ωB97M-V//ωB97X-D3(BJ) run on gas-phase dissociation BBr3(SMe2)⁺ (in loosely held pieces) → BBr3 + Me2S⁺ (remark: not checked against measurements; DFT may falsely share the charge between the ion's pieces) finished: dissociation energy at 0 K = 0.45 eV
ωB97M-V//ωB97X-D3(BJ) run on gas-phase release of a singly charged iodine cation from SiHBr2I⁺ to form SiHBr2 (remark: not checked against measurements) finished: dissociation energy at 0 K = 3.70 eV
ωB97M-V//ωB97X-D3(BJ) run on the gas-phase dissociation TeHF⁺ → TeH + F⁺ (remark: not checked against measurements) finished: dissociation energy at 0 K = 11.63 eV
ωB97M-V//ωB97X-D3(BJ) run on the gas-phase dissociation Pt(C2H4)(CO)3⁺ → Pt(CO)3 + C2H4⁺ (remark: not checked against measurements) finished: dissociation energy at 0 K = 2.87 eV
ωB97M-V//ωB97X-D3(BJ) run on reaction GeO(OH)2⁺(g) → GeO(OH)⁺(g) + OH(g) (remark: not checked against measurements) finished: dissociation energy at 0 K = 3.06 eV
ωB97M-V//ωB97X-D3(BJ) run on the gas-phase dissociation YCl3(NCMe)⁺ → YCl3⁺ + MeCN, NCMe: acetonitrile (remark: not checked against measurements) finished: dissociation energy at 0 K = 2.33 eV
ωB97M-V//ωB97X-D3(BJ) run on the gas-phase dissociation RuOCl3⁺ → RuOCl2⁺ + Cl (remark: not checked against measurements) finished: dissociation energy at 0 K = 2.13 eV
ωB97M-V//ωB97X-D3(BJ) run on Cl loss from TaCl3Br⁺ to give TaCl2Br⁺ in the gas phase (remark: not checked against measurements) finished: dissociation energy at 0 K = 4.70 eV
ωB97M-V//ωB97X-D3(BJ) run on the gas-phase dissociation BMe2(NSi2H6)⁻ → BMe(NSi2H6)⁻ (rearranged) + CH3 (remark: not checked against measurements; the ion is at best metastable) finished: dissociation energy at 0 K = 1.42 eV
ωB97M-V//ωB97X-D3(BJ) run on the gas-phase dissociation TaI⁺ → Ta + I⁺ (remark: not checked against measurements; includes a large, rough spin-orbit shift; an atom's spin-orbit lowering may be too small) finished: dissociation energy at 0 K = 5.55 eV
ωB97M-V//ωB97X-D3(BJ) run on the gas-phase dissociation CHF2CF2CH2F⁻ (in loosely held pieces) → CHF2CF2⁻ + CH2F, parent molecule: 1,1,2,2,3-pentafluoropropane (remark: not checked against measurements; the ion is at best metastable) finished: dissociation energy at 0 K = 2.38 eV
ωB97M-V//ωB97X-D3(BJ) run on H loss from SiH2(OH)⁺ to give SiH(OH)⁺ in the gas phase (remark: not checked against measurements) finished: dissociation energy at 0 K = 3.76 eV